DFT results

ordered Hf0.5Zr0.25Ti0.25N in C2/m, +2% uniaxial strain along [100], other dimensions held by MACE-MPA-0 (machine-learned potential) → strain energy 5.722 meV per atom, applied uniaxial stress (σ > 0 for tension) 7.937 GPa